Simulation summary

We ran LAK on r²SCAN geometries on an O atom (bonded to 2 In and 1 Zn at 1.94 to 2.15 Å) in a-In-Zn-O (cation ratio In:Zn = 2:1) (defect-free, quenched sample 3) (remark: such values missed their lab check; a learned potential made the glass) and found that its quadrupole coupling C_Q of ¹⁷O is 3.74 MHz.

We ran LAK on r²SCAN geometries on an O atom (bonded to 2 In, 1 Ga and 1 Zn; 3.44 Å from the defect) at interstitial H (charge -1; as a hydroxyl; nearest metals Zn at 2.4 Å, Zn at 2.4 Å, Zn at 2.4 Å, Ga at 2.6 Å and In at 2.7 Å) in amorphous multicomponent oxide with In, Ga and Zn cations in a mole ratio of 5:1:6 (remark: such values missed their lab check; a learned potential made the glass; it may ionize in a larger cell; metals trap two of the electrons, and in HSE06 such forms are almost never as stable as charge +1; includes a lasting rearrangement of the glass; the sign means little, as η is near 1) and found that its quadrupole coupling C_Q of ¹⁷O is -1.70 MHz.

When an O atom (bonded to 2 Ga and 1 Zn; 3.24 Å from the defect) at interstitial H (charge +1; as a hydroxyl; nearest metals Ga at 2.4 Å, Zn at 2.5 Å, Zn at 2.6 Å, Ga at 2.8 Å and Ga at 3.1 Å) in a-Ga-Zn-O (cation ratio Ga:Zn = 2:1) is calculated with HSE06 on r²SCAN geometries (remark: such values missed their lab check; a learned potential made the glass), the quadrupole coupling C_Q of ¹⁷O is 5.23 MHz.

When an O atom (bonded to 2 Ga and 1 Zn; 2.52 Å from the defect) at an O vacancy (charge +2; the missing O was bonded to 2 In and 1 Zn; nearest metals In at 2.2 Å, In at 2.3 Å, Zn at 2.5 Å, Zn at 2.9 Å and Ga at 3.5 Å) in amorphous multicomponent oxide with In, Ga and Zn cations in a mole ratio of 2:1:2 is calculated with DFT-r2SCAN (remark: such values missed their lab check; a learned potential made the glass), the quadrupole coupling C_Q of ¹⁷O is 5.31 MHz and the field-gradient asymmetry η is 0.45.

We ran DFT-r2SCAN on an O atom (bonded to 1 In and 3 Zn; 3.74 Å from the defect) at an O vacancy (charge +2; the missing O was bonded to 4 Zn; nearest metals Zn at 1.9 Å, Zn at 1.9 Å, Zn at 2.1 Å, Zn at 2.3 Å and Zn at 3.4 Å) in a-In-Zn-O (cation ratio In:Zn = 1:5) (remark: such values missed their lab check; a learned potential made the glass; includes a lasting rearrangement of the glass) and found that its quadrupole coupling C_Q of ¹⁷O is 1.47 MHz and its field-gradient asymmetry η is 0.48.

We ran HSE06 on r²SCAN geometries on an O atom (bonded to 3 In and 1 Ga; 3.16 Å from the defect) at an O vacancy (charge +2; the missing O was bonded to 2 In and 2 Ga; nearest metals In at 1.8 Å, Ga at 2.1 Å, In at 2.2 Å, Ga at 2.6 Å and Ga at 3.4 Å) in a-In-Ga-O (cation ratio In:Ga = 2:1) (remark: such values missed their lab check; a learned potential made the glass; includes a lasting rearrangement of the glass; the sign means little, as η is near 1) and found that its quadrupole coupling C_Q of ¹⁷O is 2.58 MHz.

We ran LAK on r²SCAN geometries on an O atom (bonded to 1 In, 1 Ga and 2 Zn at 1.84 to 2.37 Å) in amorphous multicomponent oxide with In, Ga and Zn cations in a mole ratio of 2:3:1 (defect-free, quenched sample 6) (remark: such values missed their lab check; a learned potential made the glass) and found that its quadrupole coupling C_Q of ¹⁷O is -2.75 MHz.

When an O atom (bonded to 2 In, 1 Ga and 1 Zn; 3.09 Å from the defect) at an O vacancy holding two H (charge 0; as two H on metals; the missing O was bonded to 1 In, 1 Ga and 1 Zn; nearest metals Zn at 2.1 Å, Ga at 2.2 Å, In at 2.6 Å, Ga at 2.8 Å and Zn at 3.1 Å) in amorphous In-Ga-Zn oxide (In:Ga:Zn = 1:4:1) is calculated with LAK on r²SCAN geometries (remark: such values missed their lab check; a learned potential made the glass), the quadrupole coupling C_Q of ¹⁷O is 3.29 MHz.

When an O atom (neighbours Ga at 1.91 Å (which has 4 O), Zn at 1.98 Å (4 O), Zn at 2.12 Å (4 O), Zn at 2.13 Å (5 O); 2.46 Å from the defect) at an O vacancy (charge +2; the missing O was bonded to 1 In, 1 Ga and 2 Zn; nearest metals Zn at 1.5 Å, Ga at 2.3 Å, In at 2.4 Å, Ga at 3.2 Å and Zn at 3.3 Å) in reduced-density amorphous InGaZnO4 (ρ = 5.53 g cm⁻³) is calculated with HSE06 on r²SCAN geometries (remark: such values missed their lab check; a learned potential made the glass), the quadrupole coupling C_Q of ¹⁷O is -2.36 MHz and the field-gradient asymmetry η is 0.56.

We ran DFT-r2SCAN on an O atom (bonded to 2 In and 1 Ga; 3.00 Å from the defect) at interstitial H (charge +1; as a hydroxyl; nearest metals In at 2.4 Å, Ga at 2.4 Å, Ga at 2.5 Å, In at 2.6 Å and In at 3.8 Å) in a-In-Ga-O (cation ratio In:Ga = 1:1) (remark: such values missed their lab check; a learned potential made the glass) and found that its quadrupole coupling C_Q of ¹⁷O is 4.66 MHz and its field-gradient asymmetry η is 0.45.

When an O atom (bonded to 1 In, 1 Ga and 2 Zn; 2.56 Å from the defect) at an O vacancy holding one H (charge -1; as H on metal; the missing O was bonded to 2 In and 1 Ga; nearest metals Ga at 2.0 Å, In at 2.4 Å, In at 2.4 Å, Zn at 3.1 Å and Ga at 3.1 Å) in amorphous multicomponent oxide with In, Ga and Zn cations in a mole ratio of 2:1:3 is calculated with DFT-r2SCAN (remark: such values missed their lab check; a learned potential made the glass; it may ionize in a larger cell; metals trap two of the electrons, and in HSE06 such forms are almost never as stable as charge +1; includes a lasting rearrangement of the glass), the quadrupole coupling C_Q of ¹⁷O is -3.73 MHz and the field-gradient asymmetry η is 0.83.

When an O atom (bonded to 2 In and 1 Ga; 3.34 Å from the defect) at an O vacancy holding one H (charge +1; as H on metal; the missing O was bonded to 2 In and 1 Ga; nearest metals Ga at 1.8 Å, In at 2.2 Å, In at 2.3 Å, In at 3.6 Å and Ga at 3.7 Å) in amorphous multicomponent oxide with In, Ga and Zn cations in a mole ratio of 3:2:1 is calculated with HSE06 on r²SCAN geometries (remark: such values missed their lab check; a learned potential made the glass), the quadrupole coupling C_Q of ¹⁷O is -3.78 MHz.